Compound & Space group & System & Theory & Result \\
\hline
Co2SbAsO2 & P21, #4 & - & hybrid DFT (HSE06) & volume 12.5 Å³ per atom \\
La2PAs & R-3m, #166 & - & DFT (r2SCAN) & elastic modulus C44 56.76 GPa; isotropic Poisson ratio (VRH) 0.240; polycrystalline longitudinal sound velocity 4.916 km s⁻¹; speed of sound (shear waves, polycrystal) 2.876 km s⁻¹; Debye temperature from elastic wave velocities 309.7 K \\
YMoSn & P4/nmm & - & DFT (PBEsol) & minimum optical phonon frequency ω_min at the Γ point (imaginary modes negative) 25.29 1/cm \\
AlGa3P2As2 & Cmm2, #35 & - & PET-OMAD-S (machine-learned potential) & volume 21.4 Å³ per atom \\
HAlSe2 & Cm, #8 & - & DFT (PBEsol) & Se-site bond distance averaged over the first neighbor shell 1.824 Å \\
Ti2Zr4B3C & C2 & - & DFT (PBEsol) & Debye temperature from elastic wave velocities 489.3 K \\
barium peroxide & Cmcm, #63 & - & B3LYP & calculated VBM–CBM gap 4.47 eV \\
intermetallic Ta2Hf5 & I4/mmm, #139 & - & rMS-RPBEl & volume 20.9 Å³ per atom \\
intermetallic LaYGa2In2 & P-3m1, #164 & - & PET-OMAD-S (machine-learned potential) & elastic modulus C44 45.82 GPa; isotropic Poisson ratio (VRH) 0.270; polycrystalline longitudinal sound velocity 3.805 km s⁻¹; speed of sound (shear waves, polycrystal) 2.137 km s⁻¹; Debye temperature from elastic wave velocities 245.4 K \\
magnesium silver phosphide MgAgP & P4/nmm, #129 & - & PET-OMAD-S (machine-learned potential) & VRH shear modulus G 34.34 GPa; Hill Young's modulus E_H 90.88 GPa; elastic modulus C11 142.3 GPa; elastic modulus C12 39.80 GPa; elastic modulus C13 68.36 GPa; elastic modulus C33 137.2 GPa \\
barium scandium oxide Ba3Sc4O9 & R-3, #148 & - & DFT (r2SCAN) & calculated E_g^dir 4.219 eV \\
lithium silver chloride Li3AgCl4 & R3m, #160 & +2% biaxial (0001) strain at constant perpendicular cell length & DD-PBE0 & calculated E_g^dir 6.094 eV \\